DFT results

When MgSc2O in R3m is calculated with r2SCAN+rVV10, the formation energy from the elements is -1.59 eV per atom.

We ran PET-OMat-S (machine-learned potential) on TiNb₂Ga in P4/mmm and found that its formation energy from the elements is -0.23 eV per atom.

When ScHf₂N₃ in P3̄m1 is calculated with hybrid DFT (HSE06), the formation energy from the elements is -1.92 eV per atom.

We ran PET-OMAD-S (machine-learned potential) on Al₄BP₅ in R3m and found that its formation energy from the elements is -0.38 eV per atom.

When YCoAl₅ in P4/mmm is calculated with hybrid DFT (HSE06) (remark: doubtful: it includes the strain energy of another functional's geometry), the formation energy from the elements is -0.44 eV per atom.

When V₂SSeTe₂ in P3m1 is calculated with r2SCAN+rVV10, the formation energy from the elements is -0.72 eV per atom.

We ran rSCAN on Li₂InAlSe₄ in I4̄ (remark: doubtful: it includes the strain energy of another functional's geometry) and found that its formation energy from the elements is -1.17 eV per atom.

We ran r2SCAN+rVV10 on HgCd3S2Se2 in R3m and found that its formation energy from the elements is -0.57 eV per atom.

When Sc2SnSe2S2 in Cm is calculated with r2SCAN+SOC, the formation energy from the elements is -1.58 eV per atom.

When Sr₂AgO₂I in R3̄m is calculated with DFT (PBEsol), the formation energy from the elements is -1.96 eV per atom.

We ran DFT (r2SCAN) on AgSc2In in P4/mmm and found that its formation energy from the elements is -0.42 eV per atom.

When Ge₃SSe₅ in P3m1 is calculated with rev-vdW-DF2 (remark: doubtful: it includes the strain energy of another functional's geometry), the formation energy from the elements is -0.15 eV per atom.